Compound & Space group & Method & Result \\
\hline
orthorhombic strontium stannate & Pnma & r2SCAN & average partial charge on strontium by Bader partitioning 1.63 e; average partial charge on tin by Bader partitioning 2.58 e; average partial charge on oxygen by Bader partitioning -1.40 e \\
monoclinic CsRb₂ZnF₆ & P2₁/c & r2SCAN & average partial charge on cesium by Bader partitioning 0.94 e; average partial charge on rubidium by Bader partitioning 0.91 e; average partial charge on zinc by Bader partitioning 1.70 e; average partial charge on fluorine by Bader partitioning -0.74 e \\
triclinic CoGe₁₃Si₁₇P & P1 & r2SCAN & average partial charge on cobalt by Bader partitioning -0.07 e; average partial charge on germanium by Bader partitioning -0.17 e; average partial charge on silicon by Bader partitioning 0.19 e; average partial charge on phosphorus by Bader partitioning -0.90 e \\
orthorhombic Pd₂RhTe₂ & Ibam & r2SCAN & average partial charge on palladium by Bader partitioning -0.12 e; average partial charge on rhodium by Bader partitioning -0.24 e; average partial charge on tellurium by Bader partitioning 0.24 e \\